{"compound": "In5Ga2P2As5", "space_group": "Cm, No. 8", "system": "substitutional germanium impurity at the phosphorus site (Ge_P) (next to 1 Ga and 3 In), 1 in 6", "method": "optB86b-vdW", "remark": "doubtful: it includes the strain energy of another functional's geometry", "substitution energy [eV]": 1.32}